Simulation summary

## Si–C bond cleavage in the SiC or SiCO cluster model Si(OH)$_3$-CH$_2$SiH$_3$ by HF in aqueous solution, 3 additional explicit water molecules, 1 M etchant, dissociative pathway
r2SCAN-D4/SMD//B3LYP-D4 results
remark: this method missed its lab check; in ωB97M-V/SMD it lies below a neighboring minimum, so is no barrier from that side
G$_{rel}$(TS2) at 25 °C (Si–C bond rupture and H transfer, separated reactants = 0): 133.1 kJ/mol

## aqueous-phase Si–N bond breaking by HF in silicon nitride modeled by the Si(NHSiH$_3$)F$_2$-NHSiH$_3$ cluster, 3 added explicit waters, c(etchant) = 1 mol/L, along the associative path
ωB97M-V/SMD//B3LYP-D4 results
remark: this method missed its lab check; in ωB97M-V/SMD it lies below a neighboring minimum, so is no barrier from that side
ΔG‡(TS2, H transfer) measured from the separated reactants at 25 °C: 11.6 kJ/mol